Calculated properties

r2SCAN+rVV10 predicts that Sb<sub>2</sub>Po<sub>2</sub>S (R-3m) has a V/N of 31.1 Å³ per atom.
r2SCAN+rVV10 gives nickel(II) telluride (P4/nmm) a maximum local magnetic moment of 0.47 μ_B, a μ_0M_s of 0.00 T, an absolute DOS spin polarization at E<sub>F</sub> of 0.00 % and an energetic preference for ferromagnetism over the lowest-lying alternative ordering of -9 meV per magnetic atom.